Simulation summary

Q: What does r2SCAN+rVV10 give for potassium nitrate(121) surface (Pmmn, orthorhombic)?
A: The surface energy γ is 0.3 J/m^2.

Task: estimate the HSE06 result for NbTi7RhLa7Sb8O48 (P3, trigonal).
Answer: calculated E_gap 3.0 eV

Task: estimate the r²SCAN result for Zr3Mo2N6 (P-6m2).
Answer: total magnetic moment per atom 0.0 Bohr magnetons per atom

Q: What does r²SCAN give for ThPo2 (Pnma, orthorhombic)?
A: The shear modulus μ is 18 GPa and the elastic modulus is 46 GPa.

Q: What does DD-r2SCANH with spin-orbit coupling give for GaCo2Ta2As (I-42d, tetragonal)?
A: The calculated E_gap is 1.3 eV.

Q: What does r2SCAN+rVV10 give for Hg3Te2Cl2 (I213, cubic) (remark: with most of the surface rearranged)?
A: The flatness of the equilibrium crystal shape is 1 and the elongation of the Wulff polyhedron is 1.

Q: What does r2SCAN+U+rVV10 give for ReAlMnO7 (P-3, trigonal) (remark: the magnetic order is undecided)?
A: The maximum atomic magnetic moment μ_max is 2.58 Bohr magnetons, the magnetization is 0.31 T and the min(E_non-FM) − EFM is 0.0 meV per magnetic atom.

Q: What does r2SCAN+rVV10 give for SnMgLa2O6 (P21/c, monoclinic)?
A: The total magnetic moment per atom is 0.0 Bohr magnetons per atom.

Task: estimate the r²SCAN result for SnTi2O6 (C2/c, monoclinic).
Answer: bulk modulus B 204 GPa

Task: estimate the RPBE result for Al3Ti5N3 (P3m1, trigonal) (compare: mixture).
Answer: V0 (RPBE) 13.20 Å³/atom and E_form (GGA-RPBE) -1.032 eV per atom

Task: estimate the r²SCAN result for Gd4Mn3O12 (P-1).
Answer: maximum atomic magnetic moment μ_max 6.84 Bohr magnetons, magnetization 0.00 T and min(E_non-FM) − EFM -7.6 meV per magnetic atom

Q: What does r2SCAN+rVV10 give for Ga3KGe (I4mm, tetragonal)?
A: The E_f is -0.2 eV per atom.